Simulation summary

## C$_8$H$_6$Cl$_2$CuN$_2$ (space group No. 12)
r²SCAN+rVV10 shifted to the HSE06 gap results
index of refraction at 589 nm along a principal axis tilted 30° from a: 1.80
refractive index at 589 nm for light polarized along b: 2.09
refractive index at 589 nm at 47° to the c axis: 2.21

## O$_4$Pb$_2$Si (space group No. 2)
r²SCAN shifted to the HSE06 gap results
refractive index at 589 nm for light polarized at 47° to b: 2.14
index of refraction at 589 nm along a principal axis tilted 53° from a: 2.17
refractive index at 589 nm at 41° to the c axis: 2.18

## Cr$_2$S$_6$TeTl$_2$ (space group No. 12)
r²SCAN shifted to the HSE06 gap results
refractive index at 589 nm at 37° to the c axis: 2.94
refractive index at 589 nm for light polarized along b: 3.20
index of refraction at 589 nm along a principal axis tilted 23° from a: 3.39

## Ag$_2$SSe$_2$Te (space group No. 9)
r²SCAN+rVV10 shifted to the HSE06 gap results
refractive index at 589 nm for light polarized along b: 3.99
refractive index at 589 nm at 47° to the c axis: 4.25
index of refraction at 589 nm along a principal axis tilted 24° from a: 4.99

## Br$_5$ClCs$_2$Re (space group No. 107)
r²SCAN+rVV10 shifted to the HSE06 gap results
ordinary refractive index at 589 nm: 2.04
refractive index at 589 nm for light polarized along c: 1.99

## hexagonal DyH$_3$O$_3$
r²SCAN shifted to the HSE06 gap results
ordinary refractive index at 589 nm: 1.75
refractive index at 589 nm for light polarized along c: 1.77

## BiCdInS4 (space group Imma)
r²SCAN+rVV10 shifted to the HSE06 gap results
refractive index along the a axis at 589 nm: 3.02
refractive index at 589 nm for light polarized along b: 2.98
refractive index at 589 nm for light polarized along c: 3.01

## Pu$_2$Rb$_3$Te$_6$Y (space group No. 12)
r²SCAN+rVV10 shifted to the HSE06 gap results
refractive index (589 nm, nearly ⊥ ab plane): 2.35
refractive index at 589 nm for light polarized at 37° to b: 2.64
index of refraction at 589 nm along a principal axis tilted 36° from a: 2.70

## As$_2$Se$_3$ (space group No. 12)
r²SCAN+rVV10 shifted to the HSE06 gap results
index of refraction at 589 nm along a principal axis tilted 10° from a: 4.20
refractive index at 589 nm for light polarized along b: 5.49
refractive index at 589 nm at 15° to the c axis: 5.23
expt.: As2Se3 (amorphous): refractive index 2.893 (at 1153 nm)

## HLaLiSb (space group No. 129)
r²SCAN shifted to the HSE06 gap results
ordinary refractive index at 589 nm: 4.52
refractive index at 589 nm for light polarized along c: 3.86

## BaMnS$_3$ (space group No. 15)
r²SCAN shifted to the HSE06 gap results
RI (589 nm, ⊥ bc plane): 3.34
refractive index at 589 nm for light polarized along b: 3.39
refractive index at 589 nm for light polarized along c: 4.22

## Cs2Li3Br5 (space group C2/m)
r²SCAN+rVV10 shifted to the HSE06 gap results
refractive index at 589 nm at 4° to the c axis: 1.73
refractive index at 589 nm for light polarized along b: 1.73
refractive index at 589 nm for light polarized almost perpendicular to the bc plane: 1.74

## LaO$_6$Se$_2$ (space group No. 14)
r²SCAN shifted to the HSE06 gap results
refractive index (589 nm, nearly ⊥ ab plane): 0.42
refractive index at 589 nm for light polarized along b: 2.00
index of refraction at 589 nm along a principal axis tilted 4° from a: 2.10

## KZnPuSe3 (space group Cmcm)
r²SCAN+rVV10 shifted to the HSE06 gap results
refractive index along the a axis at 589 nm: 2.56
refractive index at 589 nm for light polarized along b: 2.25
refractive index at 589 nm for light polarized along c: 2.46

## FeLa$_6$S$_{14}$Sn$_2$ (space group No. 143)
r²SCAN shifted to the HSE06 gap results
ordinary refractive index at 589 nm: 2.47
refractive index at 589 nm for light polarized along c: 2.45

## F$_8$GdLiU (space group No. 82)
r²SCAN+U shifted to the HSE06 gap results
ordinary refractive index at 589 nm: 1.54
refractive index at 589 nm for light polarized along c: 1.58